Calculated properties

| Formula | Case | Functional | Remark | Lowest zone-centre optical mode frequency (48-atom cell, LO–TO splitting neglected) [cm⁻¹] | Highest optic-mode wavenumber at the Brillouin-zone centre (cell of 48 atoms, LO–TO splitting omitted) [cm⁻¹] |
|---|---|---|---|---|---|
| (100)-oriented anatase TiO2/HfO2 superlattice | periodic 2/2 stack of cation planes, vanishing stress tensor, sp. gr. P2/c | PBEsol | not checked against measurements; functionals give different space groups | 29 | 852 |